tetragonal strontium titanium trioxide in No. 140, Mg(Ti) center, site fraction 1/8 by DFT-PBEsol (remark: doubtful) => net spin moment of the cell 0.220 μB, largest spin moment on one atom 0.028 μB
TaMo3Se6Te2 in No. 156, Sb(Mo) center (site 2 of 3), site fraction 1/9 by DFT-r2SCAN (remark: doubtful) => net spin moment of the cell 1.988 μB
GaAl4P4As in No. 82, neutral V(Ga) center, calculated in a cell of 40 atoms by DFT-r2SCAN => net spin moment of the cell 3 μB, largest spin moment on one atom 0.358 μB
UPbO4 in Pbcm, Ga substituting for Pb, 1 in 4 by LDA+U => net spin moment of the cell 1 μB, largest spin moment on one atom 0.417 μB
Li2MoOF5 in No. 8, neutral F(i) center, calculated in a cell of 27 atoms by DFT-r2SCAN => net spin moment of the cell 2 μB, largest spin moment on one atom 0.532 μB
cubic BAs in F-43m, Pt substituting for B, 1 in 27 by DFT (LDA) (remark: doubtful) => net spin moment of the cell 0.043 μB, largest spin moment on one atom 0.010 μB
InGa6P4As3 in Cm, neutral As vacancy (site 3 of 3), 42-atom cell by r²SCAN+D3(BJ) (remark: doubtful) => net spin moment of the cell 1 μB, largest spin moment on one atom 0.113 μB
NaGeSbO5 in C2/c, Al substituting for Ge, 1 in 6 by DFT-r2SCAN => net spin moment of the cell 1 μB, largest spin moment on one atom 0.142 μB
alpha-quartz GeO2 in P3121, Ni substituting for Ge, 16.7% Ni by LAK => net spin moment of the cell 4 μB, largest spin moment on one atom 2.113 μB
ilmenite-type ZnGeO3 in R-3, Fe substituting for Ge, 1 in 8 by DD-r²SCANH => net spin moment of the cell 4 μB, largest spin moment on one atom 3.832 μB
K3Na2I5 in No. 71, Te(I) center (next to 4 K and 2 Na), site fraction 1/15 by r²SCAN+D3(BJ)-ATM => net spin moment of the cell 1 μB, largest spin moment on one atom 0.629 μB
GeS2 in P42/nmc, Au substituting for Ge, 1 in 8 by PBEsol+D3(BJ) (remark: doubtful: it relaxed to a cell whose proportions differ from the given one's by over 8%) => net spin moment of the cell 0.880 μB, largest spin moment on one atom 0.065 μB
Si13C in No. 44, neutral V(Si) center (site 4 of 7), calculated in a cell of 28 atoms by DFT-PBEsol (remark: doubtful) => net spin moment of the cell 0.227 μB, largest spin moment on one atom 0.017 μB
Hf3ZrO8 in No. 6, neutral V(Zr) center, calculated in a cell of 48 atoms by DFT-PBEsol (remark: doubtful: the moment doesn't fit the electron count, so bands are partly filled on this k-mesh) => net spin moment of the cell 3.886 μB, largest spin moment on one atom 0.658 μB
cupric selenate in No. 62, Br(O) center (1-fold site), site fraction 1/32 by HISS => net spin moment of the cell 7 μB, largest spin moment on one atom 0.815 μB
L12 MnNi3 in No. 221, Ga(Ni) center, site fraction 1/24 by DFT-r2SCAN (remark: doubtful) => net spin moment of the cell 43.66 μB